{"compound": "first transition state in the aqueous cleavage of the Ti-N bond of Ti(OOH)(OH)2-NHTi(OH)3 (a cluster model of titanium nitride in peroxide) by HF", "system": "3 further explicit waters, etchant at 1 mol/L, a path on which the metal first binds the new group; at this point: Ti-F forms", "method": "B3LYP-D4/C-PCM", "Ti(central)–N(leaving) bond length [angstrom]": 2.109, "absolute value of the imaginary frequency [cm⁻¹]": 106, "titanium–fluorine separation along the forming bond [angstrom]": 2.757, "entering group–reaction centre–leaving group angle [degrees]": 92}
{"compound": "the gas-phase ligand exchange Ti(CH3)Cl3 + SiH3N(CH3)2 → Ti(N(CH3)2)Cl3 + SiH3CH3", "method": "ωB97X-D3(BJ)", "Ti–N internuclear separation for the new bond in the first-listed product [angstrom]": 1.81, "Mayer bond index for the Ti-N bond formed in the first product": 1.24, "Hirshfeld atomic charge of titanium in product 1 [e]": 0.43, "r(Si–C) for the bond formed in the second product [angstrom]": 1.87, "Mayer's bond order for the new silicon-carbon bond in the second-listed product": 1.10, "Si Hirshfeld charge (product 2) [e]": 0.31}